{"formula": "amorphous mixed oxide of indium, gallium and zinc in the atomic proportions 1:1:4", "case": "O atom (neighbours Ga at 1.90 Å (which has 5 O), In at 2.10 Å (6 O), Zn at 2.11 Å (4 O), Zn at 2.20 Å (4 O); 2.79 Å from the defect) at an O vacancy (charge 0; the missing O was bonded to 1 Ga and 3 Zn; nearest metals Zn at 1.5 Å, Ga at 1.6 Å, Zn at 2.2 Å, Zn at 2.6 Å and Zn at 2.8 Å), broadened by 1 eV, energy scale aligned to the experimental peak of ZnO", "xc": "r²SCAN with a full core hole", "remark": "such values missed their lab check; a learned potential made the glass; includes a lasting rearrangement of the glass", "rising-edge energy at 0.25 Mb in the O K-edge absorption spectrum [eV]": 532.05, "intensity-weighted mean energy of the O K-edge absorption (528–548 eV) [eV]": 538.75, "1st peak energy in O K-XANES (of 3 peaks) [eV]": 533.6, "hν at the 2nd of 3 O K-edge absorption maxima [eV]": 540.5, "energy of the 3rd of 3 absorption maxima at the oxygen K edge [eV]": 545.7}
{"formula": "perovskite SrHfO3", "case": "(111) film at -2% biaxial strain, space group P21/c", "xc": "HSE06 on r²SCAN+rVV10 geometries", "remark": "not checked against measurements", "calculated bandgap energy [eV]": 5.86}